Relaxed structures from a DFT study of Zn substituting for Si at the (011) twin boundary in MnP-type NiSi

They can include metastable forms and reference structures, such as a clean host or a free molecule. Learned potentials proposed many of the starting structures, and made any amorphous part.

A slab (80 Ni and 80 Si atoms), relaxed in r2SCAN with the first 24 atoms held:
160
Lattice="5.111 6.4961 0 -5.111 6.4961 0 0 0 40.47" pbc="T T F"
Si -0.293 2.347 19.711
Si 0.298 5.595 19.711
Si -0.293 8.843 19.711
Si 0.298 12.091 19.711
Si -2.95 4.055 20.719
Si 2.161 4.055 20.719
Si -2.156 7.303 20.719
Si 2.955 7.303 20.719
Ni 1.278 2.13 21.662
Ni -1.276 2.772 21.68
Ni -1.273 5.379 21.662
Ni 3.838 5.378 21.662
Ni -3.829 6.02 21.68
Ni 1.282 6.02 21.68
Ni 1.278 8.627 21.662
Ni -1.276 9.268 21.68
Si -0.399 0.802 22.62
Si 0.404 4.05 22.62
Si -0.399 7.298 22.62
Si 0.404 10.546 22.62
Si -2.842 5.568 23.636
Si 2.269 5.568 23.636
Si -2.263 8.816 23.636
Si 2.848 8.816 23.636
Si -2.92 5.663 6.573
Si 2.917 8.839 6.591
Si -2.167 8.949 6.635
Ni -1.251 6.953 7.344
Ni 1.294 10.232 7.313
Ni 1.242 3.643 7.395
Ni 3.844 6.959 7.386
Ni -1.318 4.339 7.53
Ni -3.743 7.565 7.556
Ni 1.333 7.654 7.628
Ni -1.344 10.791 7.684
Si 0.488 5.649 8.035
Si -0.352 2.377 8.216
Si -0.323 8.913 8.24
Si 0.355 12.141 8.234
Si -2.87 4.211 9.273
Si 2.176 4.234 9.285
Si -2.226 7.44 9.288
Si 2.876 7.445 9.284
Ni 1.229 2.268 10.044
Ni -1.203 5.523 10.002
Ni 3.87 5.525 10.03
Ni 1.241 8.77 10.06
Ni 1.303 6.104 10.343
Ni -1.314 9.356 10.328
Ni -1.3 2.839 10.35
Ni -3.802 6.094 10.365
Si -0.361 0.905 11.142
Si 0.355 4.168 11.137
Si -0.363 7.414 11.119
Si 0.352 10.659 11.133
Si -2.188 5.797 12.073
Si 2.907 5.798 12.092
Si -2.903 9.053 12.092
Si 2.213 9.053 12.104
Ni -1.231 3.861 12.891
Ni -3.862 7.109 12.883
Ni 1.24 7.112 12.876
Ni -1.236 10.353 12.891
Ni 1.319 4.443 13.219
Ni -1.311 7.687 13.208
Ni 3.796 7.688 13.223
Ni 1.324 10.944 13.206
Si 0.369 2.496 13.997
Si -0.357 5.748 13.997
Si 0.366 8.999 13.994
Si -0.358 12.241 13.993
Si -2.193 4.114 14.967
Si 2.919 4.116 14.968
Si -2.912 7.363 14.963
Si 2.193 7.361 14.962
Ni -1.237 2.167 15.74
Ni -3.87 5.418 15.735
Ni 1.24 5.416 15.742
Ni -1.235 8.665 15.738
Ni 1.317 2.751 16.085
Ni -1.311 6 16.082
Ni 3.8 6 16.08
Ni 1.316 9.246 16.083
Si 0.371 0.803 16.875
Si -0.366 4.05 16.877
Si 0.371 7.299 16.878
Si -0.363 10.549 16.877
Si -2.903 5.648 17.823
Si 2.209 5.649 17.825
Si -2.202 8.898 17.825
Si 2.906 8.896 17.825
Ni 1.243 3.717 18.601
Ni -1.237 6.966 18.599
Ni 3.874 6.965 18.599
Ni 1.243 10.213 18.602
Ni -1.334 4.27 18.978
Ni -3.773 7.518 18.978
Ni 1.339 7.518 18.98
Ni -1.333 10.767 18.979
Ni -1.216 4.24 24.363
Ni -3.89 7.486 24.351
Ni 1.22 7.486 24.357
Ni -1.215 10.734 24.357
Ni 1.316 3.69 24.739
Ni -1.312 6.941 24.748
Ni 3.797 6.939 24.742
Ni 1.32 10.189 24.745
Si -0.343 2.368 25.512
Si 0.347 5.618 25.52
Si -0.336 8.868 25.517
Si 0.347 12.116 25.512
Si -2.184 4.016 26.471
Si 2.921 4.013 26.462
Si -2.924 7.259 26.461
Si 2.185 7.265 26.466
Ni 1.238 2.709 27.252
Ni -1.239 5.963 27.273
Ni 3.871 5.966 27.257
Ni 1.246 9.211 27.279
Ni -1.32 2.126 27.595
Ni -3.792 5.38 27.595
Ni 1.317 5.378 27.601
Ni -1.314 8.618 27.589
Si 0.357 0.828 28.378
Si -0.355 4.068 28.381
Si 0.368 7.322 28.392
Si -0.363 10.573 28.357
Si 2.922 5.693 29.337
Si -2.921 8.934 29.331
Si -2.2 5.683 29.35
Si 2.203 8.934 29.363
Ni 1.24 4.395 30.11
Ni -1.247 7.62 30.114
Ni 3.867 7.618 30.136
Ni 1.239 10.87 30.114
Ni -3.794 7.052 30.443
Ni -1.321 10.29 30.415
Ni -1.319 3.809 30.46
Ni 1.335 7.06 30.477
Si 0.338 2.491 31.232
Si -0.328 5.748 31.238
Si 0.31 8.994 31.247
Si -0.342 12.216 31.253
Si -2.906 4.03 32.23
Si 2.237 4.056 32.151
Si -2.189 7.287 32.262
Si 2.928 7.3 32.295
Ni -1.202 2.741 32.998
Ni -3.886 5.975 32.962
Ni 1.256 5.964 32.973
Ni -1.225 9.247 33.074
Ni 1.337 2.134 33.222
Ni -1.304 5.355 33.22
Ni 1.28 8.602 33.219
Ni 3.863 5.354 33.343
Si -0.336 0.831 33.96
Si 0.313 4.077 34.036
Si -0.373 7.276 33.981
Si 0.553 10.565 34.103
Si 2.551 3.993 34.636
